| compound | space group | system | method | remark | result |
|---|---|---|---|---|---|
| NaPb5ScO12 | P2_1/m, #11 | - | r²SCAN+rVV10 | - | elastic shear modulus 33 GPa; Young modulus 85 GPa |
| K2BaHfW2O9 | P3m1, #156 | - | r2SCAN meta-GGA | - | incompressibility 199 GPa |
| Ti15WO32 | Fmmm, #69 | ISPIN = 1 | r²SCANh | - | cell volume per atom 10 Å3/atom |
| LiCoPt2 | P4/mmm | - | r2SCAN meta-GGA | - | ΔHf -0.3 eV/atom |
| HoNiSi2 | Cmcm | - | r2SCAN meta-GGA | 4f levels left out | calculated band gap 0.0 eV |
| AgAsO3 | P6_322, #182 | - | r2SCAN meta-GGA | - | theoretical density 6.43 g/cm³; decomposition energy (negative if stable) -26 meV per atom; energy of cohesion 3.81 eV/atom |
| ScGeTe3 | R-3, #148 | - | r²SCAN+rVV10 | - | incompressibility 26 GPa |
| La3Be2B4 | P-3m1, #164 | - | r²SCAN+rVV10 | - | ΔHf 0.0 eV/atom |